{"formula": "P-6m2 WN(10-12) on Pm-3m KMgH3(100)", "xc": "r²SCAN+rVV10", "minimum atom–atom distance between film and substrate [Å]": 1.80}
{"formula": "P21/m NbSe3(001) on I-42d ZnSnAs2(110)", "xc": "r²SCAN+rVV10", "minimum atom–atom distance between film and substrate [Å]": 2.46, "dipole potential step across the interface [eV]": 0.54}
{"formula": "I41md NbAs(001) on I4/mmm Rb2CaH4(001)", "xc": "r²SCAN+rVV10", "minimum atom–atom distance between film and substrate [Å]": 3.16, "dipole potential step across the interface [eV]": 0.97}
{"formula": "F-43m GaSb(100) on I-4 ZnGa2Te4(100)", "xc": "r²SCAN+rVV10", "minimum atom–atom distance between film and substrate [Å]": 2.57}
{"formula": "Fd3̄m Si (110)/P3₂21 SiO₂ (101̄0)", "xc": "r²SCAN+rVV10", "minimum atom–atom distance between film and substrate [Å]": 1.66}
{"formula": "P21/m NbSe3(001) on I41/a CaWO4(001)", "xc": "r²SCAN+rVV10", "minimum atom–atom distance between film and substrate [Å]": 2.82, "dipole potential step across the interface [eV]": -0.11}
{"formula": "I4/mmm Hf₃Te₂ (001)/F4̄3m BN (100)", "xc": "r²SCAN+rVV10", "minimum atom–atom distance between film and substrate [Å]": 2.91}
{"formula": "Pnma SrCaGe (001)/P3₂21 SiO₂ (101̄0)", "xc": "r²SCAN+rVV10", "minimum atom–atom distance between film and substrate [Å]": 2.24}